Simulation summary

zirconium(III) nitride (P6_3/mmc), element: Zr | r2SCAN, with a core hole | mean Zr 3d5/2 binding energy with a core hole: 179.89 eV | range of the Zr 3d5/2 binding energies over the sites: 0.60 eV